DFT results

1. the reaction Al(C2H5)3* + NiCl2* → Al(C2H5)3Cl* + NiCl* on Al-terminated Ni2Al3(10-11): rev-vdW-DF2 (remark: a reactant or product has no intact minimum; further bonds break past the saddle) Ni-Cl distance in the transition state (breaking bond) 3.00 Å, Al-Cl distance in the transition state (forming bond) 3.99 Å, magnitude of the transition state's imaginary frequency (rigid slab) 59 cm-1, net Bader charge on the adsorbate in the transition state -3.29 e